Compound  Space group  Functional  ΔH_mix relative to Zr2Si2SeS (P4mm) and Hf2Si2SeS (P4mm) [meV per atom]
HfZr3Si4Se2S2  I4mm  r2SCAN  0.095